Computed values

When Co3LuB2 (P6/mmm) is measured, the Debye temperature is 476 K (calorimetric, specific heat). Calculations on Co$_{3}$LuB$_{2}$ (space group P6/mmm) with rev-vdW-DF2 yield a longitudinal velocity of sound of 6.37 km s⁻¹, a v$_{T}$ of 3.67 km s⁻¹ and a Debye characteristic temperature of 554 K.